Simulation summary

At the rev-vdW-DF2 level, Ta(CH₃O)₂N* → Ta(CH₃O)N* + CH₃O* on the N-terminated ε-TaN(101̄1) surface (remark: an earlier saddle may be higher) shows a d(Ta–O) at the transition state for the bond being cleaved of 3.20 Å, a magnitude of the TS imaginary frequency with the slab atoms held fixed of 98 1/cm, a net adsorbate charge at the transition state from Bader analysis of -0.52 e and a ΔZPE‡ (forward) of -0.03 eV.